| Crystal | Symmetry | Case | Theory | Remark | Surface energy [J/m2] | experimental value |
|---|---|---|---|---|---|---|
| Zn5S3Se2 | R3m | (11-20) surface, 7.6 Å film | DFT-PBE | doubtful: it includes the strain energy of another functional's geometry | 0.30 | - |
| LaNiBN | P4/nmm | (001) surface, 7.4 Å film | vdW-DF2 | doubtful: it includes the strain energy of another functional's geometry | 0.88 | - |
| Cu2Al3 | C2/m | (010) surface, 17.5 Å film | DFT (r2SCAN) | doubtful: it includes the strain energy of another functional's geometry | 1.17 | - |
| rhombohedral ZrTaC₂ (11-20) | R-3m | 8.0 Å film | DFT-PBE | doubtful: it includes the strain energy of another functional's geometry | 3.29 | - |
| hexagonal ZrMoP₂ (11-20) | P-6m2 | 4.9 Å film | DFT-PBEsol | - | 2.16 | - |
| hexagonal RbSrCO₃F (11-20) | P-6m2 | 13.2 Å film | SevenNet-0 (machine-learned potential) | - | 0.43 | - |
| orthorhombic chromium tantalate (CrTaO₄) | Pmn2₁ | (1 0 0) surface plane, 4.5 Å film | DFT-PBEsol | - | 1.56 | - |
| AgTlTe | Pnma | (010) surface, 9.9 Å film | DFT-PBE | - | 0.19 | - |
| hcp Al | P63/mmc | (10-10) surface, 9.8 Å film | WC | doubtful: it includes the strain energy of another functional's geometry | 0.92 | Al (Fm-3m): mean surface energy = 0.98 J/m² |
| η-AuSn₄ (1 1 0) | Ccce | 11.6 Å film | SevenNet-l3i5 (machine-learned potential) | - | 0.23 | - |
| In3PAs2 | I-4m2 | (100) surface, 6.4 Å film | PET-OMat-S (machine-learned potential) | - | 0.51 | - |
| orthorhombic Ga₃Al₂As₄Sb (0 1 0) | Imm2 | 8.3 Å film | DFT-PBE | - | 0.56 | - |
| TiW | Cmmm | (100) surface, 6.3 Å film | DFT-PBE | doubtful: it includes the strain energy of another functional's geometry | 2.75 | - |
| monoclinic Ge₂NPO (0 1 0) | Cc | 12.4 Å film | DFT-PBEsol | - | 0.96 | - |
| cubic NaIn (1 1 0) | Pm-3m | 13.4 Å film | PET-OMAD-S (machine-learned potential) | - | 0.31 | - |
| monoclinic AuLiTe₄ (0 1 0) | P2/c | 13.1 Å film | PBE+D3(BJ) | doubtful: it includes the strain energy of another functional's geometry | 0.55 | - |